First-principles data

tetragonal rhenium nitride tetrachloride (space group I4, No. 79), at p = 6 GPa by DFT (LDA) -> calculated smallest direct gap 0.620 eV
ferroelectric lithium niobate (space group R3c, No. 161), +1% isotropic strain within the (11-20) plane by DFT-r2SCAN -> lowest optical phonon at the zone centre (negative if imaginary) 153.0 cm⁻¹
monoclinic CoNi2Si3P6 (space group C2, No. 5) by LAK (remark: doubtful: it includes the strain energy of another functional's geometry) -> energy of formation -0.20 eV/atom
Mg2Cd3Se5 (space group I-4m2), -0.5% biaxial strain in the (001) plane by PET-OMat-S+D3(BJ) (machine-learned potential) -> energy relative to the unstrained cell 0.172 meV/atom, mean in-plane stress, positive in tension -0.203 GPa